Crystal	Functional	d(Pb-N) to the leaving ligand in the reactant [angstrom]	Total Mayer-Wiberg bond order to the leaving ligand	Relaxed bond force constant k_relaxed for the bond that dissociates [N/m]	Total Bader charge of the departing ligand in the reactant complex [e]	Bond snapping energy (electronic, unrelaxed fragments) [kJ mol⁻¹]
gas-phase reaction Pb(NEtMe)2 → Pb(NEtMe) + NEtMe	PBE0-D3(BJ)	2.140	0.97	230	-0.50	225
gas-phase reaction Pb(NEtMe)4 → Pb(NEtMe)3 + NEtMe	PBE0-D3(BJ)	2.171	0.69	169	-0.41	149
gas-phase reaction Pb(NMe2)4 → Pb(NMe2)3 + NMe2	PBE0-D3(BJ)	2.138	0.75	191	-0.43	166